Computed values

crystal & case & theory & remark & log10 of the net rate per site in s⁻¹ at 150 °C, ignoring competing reactions & log10 of the net rate per site in s⁻¹ at 250 °C, ignoring competing reactions & log10 of the net rate per site in s⁻¹ at 350 °C, ignoring competing reactions \\
\hline
a-SiO2 (4.1 OH/nm²) & reaction O-H* + HfCp(NMe2)3 → O-Hf(C5H5)(NMe2)2* + HNMe2 (HfCp(NMe2)3 = (cyclopentadienyl)tris(dimethylamido)hafnium) at a full inhibitor layer of butanoic acid (bound by nPrCOOH + OH* → C4H7O2* + H2O; 3.4 per nm²), less one molecule per cell,, cell footprint 1.45 nm², gas pressure set to 10 Pa & transition-state theory on r2SCAN+rVV10 & not checked against measurements; from a constrained structure, not a true saddle; one patch of a glass that a learned potential made; the separated products may be too high; the slab has a lower form; with estimated vibrations & 4.1 & 4.1 & 4.0 \\